First-principles data

We ran HSE06 on r2SCAN geometries on an O atom (bonded to 1 In and 3 Zn; 3.33 Å from the defect) at interstitial H (charge -1; as a hydroxyl; nearest metals Zn at 2.3 Å, Zn at 2.3 Å, Zn at 2.6 Å, Zn at 2.7 Å and Zn at 2.9 Å) in amorphous In-Zn oxide (In:Zn = 1:5) (remark: such values missed their lab check; a learned potential made the glass; it may ionize in a larger cell; metals trap two of the electrons, and in HSE06 such forms are almost never as stable as charge +1) and found that its oxygen-17 quadrupolar coupling C_Q is 2.85 MHz. When amorphous indium tin zinc oxide (In:Sn:Zn = 3:1:2 in atomic ratio) with interstitial hydrogen (structure 1, 145 atoms per cell, EF = EC, μ = ½E(H2)) is calculated with HSE06 (remark: a learned potential made the glass; not checked against measurements), the formation energy of the most favorable site in the +1 charge state is -1.27 eV and the most-stable-site formation energy (charge -1, only hydridic H counted at -1) is 1.14 eV. We ran HSE06 on r2SCAN+rVV10 geometries on Ce-substituted Pca2₁ ZrO2, 9.38% of cation sites (stress-free, one Zr29Ce3O64 SQS, most favourable unconstrained ferroelectric reversal path identified in a cell of 32 f.u.) and found that its calculated band gap Eg (at the transition state) is 3.97 eV. We ran HISS on oxygen vacancy in amorphous indium–gallium–zinc oxide (In:Ga:Zn atomic ratio 3:1:2) (structure 6, 168 atoms per cell, EF = EC, μ = ½E(O2)) (remark: a learned potential made the glass; not checked against measurements) and found that its formation energy of the most favorable site in the +2 charge state is 2.54 eV. We ran rev-vdW-DF2 on the reaction Me-amd* → CH3NC(CH3)NCH2* + H* on Ru(10-15) (Me-amd: N,N'-dimethylacetamidinate) (remark: this method missed its lab check) and found that its activation energy (Ea) relative to the adsorbed reactant state is 0.67 eV. When thermal ALD of Mo3Si on Si-terminated Mo3Si(110) from Mo(CO)6, then SiH3CH3 (doses: 10 Pa for 2 s then 100 Pa for 10 s, with 5 s purges) is calculated with a mean-field microkinetic model on RPBE//rev-vdW-DF2 (worse than guessing on published processes) (remark: this model missed its lab check; growth from the precursor alone may be false; the model has no sink for the precursor's carbon, so any that stays limits growth; saturation is unsure, as dense layers rebuild the surface; no growth of Mo3Si, with solid C favoured; that may be false, as this functional puts deposition too far uphill; not yet steady), the net Mo GPC at 100 °C is 0.00 atoms/nm², the net Si GPC at 100 °C is 0.019 atoms/nm², the net Mo GPC at 200 °C is 0.00 atoms/nm² and the net Si GPC at 200 °C is 0.00 atoms/nm². We ran r2SCAN+rVV10 on Zn-substituted polar orthorhombic ZrO2 with Zn on 3.12% of cation sites and 1.56% of the O sites vacant to compensate it ((001) thin film under 0% biaxial strain, one quasirandom Zr31ZnO63 supercell) (remark: not checked against measurements) and found that its direction-averaged clamped-strain static permittivity is 25.1, its film k value (static, out-of-plane, fixed strain) is 27.8, its one third of the trace of the optical dielectric tensor is 5.01, its static dielectric constant along the long a axis at fixed strain is 21.1, its static dielectric constant along b at fixed strain is 26.4 and its κ along the polar axis c (static, fixed strain) is 27.8. When the reaction Zn(C2H5)Cl* → Zn(C2H5)* + Cl* on Ir(111) is calculated with optB88-vdW//rev-vdW-DF2 (remark: the same calculation in rev-vdW-DF2 missed its lab check), the saddle-point energy with respect to the gaseous reactant is -1.58 eV. We ran LDA on rutile TiO2 ((001) epilayer with 0% biaxial strain, sp. gr. P42/mnm) (remark: not checked against measurements) and found that its deformation energy vs. the unstressed lattice is 0.0 meV per formula unit and its mean in-plane stress (positive for tension) is 0.0 GPa. When an O atom (of a hydroxyl; neighbours Ga at 1.96 Å (which has 4 O), Zn at 2.03 Å (4 O), In at 2.48 Å (5 O); H at 0.983 Å; 0.98 Å from the defect) at interstitial H (charge -1; as a hydroxyl; nearest metals Zn at 2.3 Å, Ga at 2.4 Å, Zn at 2.6 Å, Ga at 2.7 Å and Zn at 2.7 Å) in InGaZnO4 (amorphous) is calculated with r2SCAN (remark: such values missed their lab check; a learned potential made the glass; the structure isn't a minimum in HSE06; it may ionize in a larger cell; metals trap two of the electrons, and in HSE06 such forms are almost never as stable as charge +1; includes a lasting rearrangement of the glass), the oxygen-17 quadrupolar coupling C_Q is -5.10 MHz and the ηQ is 0.34. We ran DD-PBE0 on HSE06 geometries on the H-vacancy pair (H_{i}–V_{Ga}) in gallium nitride (GaN) (charge -1, spin 1/2, about C1 symmetry, nucleus: Ga with 4 N at 1.93 to 1.95 Å, 1.93 Å from the atom with the most spin) and found that its CQ(⁶⁹Ga) is 11.6 MHz and its Voronoi spin population of the atom is -0.004 electrons. We ran HSE06 on r2SCAN geometries on an O atom (bonded to 4 In; 3.02 Å from the defect) at an O vacancy holding two H (charge +2; as one H on metal and a hydroxyl; the missing O was bonded to 2 In and 2 Ga; nearest metals Ga at 2.0 Å, In at 2.2 Å, Ga at 2.2 Å, In at 2.7 Å and Ga at 3.4 Å) in amorphous In-Ga oxide (In:Ga = 3:1) (remark: such values missed their lab check; a learned potential made the glass; the sign means little, as η is near 1) and found that its oxygen-17 quadrupolar coupling C_Q is -1.93 MHz.